With transition-state theory on r2SCAN+rVV10, we obtain for the reaction HfCp2Me2 → HfC11H13* + CH3* (HfCp2Me2 = bis(cyclopentadienyl)dimethylhafnium) at a full inhibitor layer of 3-hexyne (bound by hexyne → C6H9* + ½ H2; 2.7 per nm²) on clean Cu(111) surface (1.48 nm² cell, gas at 10 Pa) (remark: not checked against measurements; a higher saddle may lie on the way; a surface atom is drawn up, over an unknown barrier; an unconfirmed saddle; with estimated vibrations) a log10 of the prefactor of the reaction from the adsorbed state in s⁻¹ at 250 °C of 12.0 and a log10(k/s⁻¹) from the adsorbed state at 250 °C of -26.1.

Calculations on the reaction MoOCl4 → MoOCl3* + Cl* (opening one of the surface's Si-Si bonds) on H-terminated Si(100)-(2×1), one H per surface dimer atom (1.18 nm² cell, gas at 10 Pa) with transition-state theory on r2SCAN+rVV10 (remark: this method missed its lab check on sticking probabilities; a higher saddle may lie on the way; a spin crossing wasn't calculated; an electron probably moves on adsorption; an unconfirmed saddle; from a constrained structure, not a true saddle; its electronic state is in doubt; the path was followed in a higher electronic state) yield a common logarithm of the net per-site reaction rate in s⁻¹ at 150 °C, competition from other reactions ignored of -2.9, a common logarithm of the net per-site reaction rate in s⁻¹ at 250 °C, competition from other reactions ignored of -2.3, a common logarithm of the net per-site reaction rate in s⁻¹ at 350 °C, competition from other reactions ignored of -1.8 and a common logarithm of the net per-site reaction rate in s⁻¹ at 450 °C, competition from other reactions ignored of -1.6.